KRaGaTe5 [No. 140] by r2SCAN+rVV10 => formation enthalpy -0.91 eV/atom
Bi4BrCl3 [Cm] by r2SCAN+rVV10 => magnetic moment 0.00 μB per atom